Calculated properties

| formula | system | method | remark | surface reaction energy before product desorption [eV] | ΔE$_{rxn}$ with the product adsorbed in its lowest-energy form found [eV] |
|---|---|---|---|---|---|
| Nb(110) with 3.3×10¹⁴ F/cm² on its terrace | etch step *NbO + *F → NbOF(g) (the Nb is an adatom, and takes F from the terrace), 1.23 nm² supercell | rev-vdW-DF2//r²SCAN+rVV10 | not checked against measurements; its electronic state is in doubt | 0.09 | -0.33 |